According to PBEsol with a finer k-mesh on r²SCAN+rVV10 geometries, a shorted ZrO2-based FeCAP (Pca21 phase, (001) orientation) with WSi2(001) electrodes terminated by silicon (8 cation planes thick, tetragonal WSi2 strained to fit the film, abrupt single-domain model, polarization counted from cubic fluorite, polarized from bottom to top, with one O moved from the film's outermost layer into the electrode at the top interface, one per 53 Å², neutral cell) (remark: the same calculation in r2SCAN+rVV10 missed its lab check) has an energy to move that O into the electrode of 3.68 eV.